First-principles data

Calculations on Co2 In2 La3 Y1 [Cm] with vdW-DF2 (remark: doubtful: it includes the strain energy of another functional's geometry) yield a ΔEf of -0.27 eV/atom.
Calculations on In5 P4 Sb1 [Imm2] with MACE-MPA-0 (machine-learned potential) yield a Voigt–Reuss–Hill shear modulus of 24.34 GPa, a Young's modulus (Voigt–Reuss–Hill average) of 64.32 GPa, a Poisson's ratio (Voigt–Reuss–Hill average) of 0.321, a calculated Vickers hardness (empirical relation) of 3.675 GPa, a longitudinal wave velocity of the polycrystalline aggregate of 4.378 km s⁻¹ and a polycrystalline transverse sound velocity of 2.247 km s⁻¹.
Calculations on substitutional F on the B site in AlB2-type titanium diboride [P6/mmm] (substitution level 1/16) with GGA-PBEsol yield a ΔE_sub of 3.72 eV.
With GGA-PBEsol, we obtain for the (11-20) surface of Ga3Al2PSb4 [R3m] (8.5 Å film) an E_vac − E_CBM of 4.12 eV.
Calculations on the (110) face of Ag1 Ti2 Zr3 [P4/mmm] (t_film = 4.3 Å) with HSE (remark: doubtful: it includes the strain energy of another functional's geometry) yield a surface energy per unit area of 1.47 J/m^2.
With SevenNet-l3i5 (machine-learned potential), we obtain for Hf1 Pt2 Se6 Te2 Ti1 [P1] (remark: doubtful: it includes the strain energy of another functional's geometry) a formation energy referenced to the Cm phases of TiPtSe3Te and HfPtSe3Te of 1.753 meV/atom.
With r²SCAN, we obtain for As4 Ba1 Cd2 Cs4 Sr1 [I-42m] a bulk modulus B of 22 GPa.
Calculations on Pt4 Ta1 V3 [Fmm2] with r²SCAN yield an atomic volume of 14.6 Å³ per atom.
With SOGGA, we obtain for MgTa2Se2S2 [Pnnm] a polycrystalline transverse sound velocity of 2.668 km s⁻¹ and a Debye temperature derived from elastic moduli of 331.7 K.
Calculations on the (10-10) face of Ir3 Ti4 [P63/m] (t_film = 12.9 Å) with HSE12s yield a DOS within ~0.2 eV of EF of 0.439 states/eV per atom.
Calculations on Ir4 Mo5 Rh1 [P4/mmm] with HSE03 yield a DOS within ~0.4 eV of EF of 0.437 states/eV per atom.
Calculations on a neutral S vacancy in MnS2O6F2 (manganese(II) fluorosulfate) [P-3] (supercell of 33 atoms) with rVV10 (remark: doubtful: the result may have an error that comes from the set-up or the analysis) yield a largest atomic spin magnetic moment of 2.611 μ_B.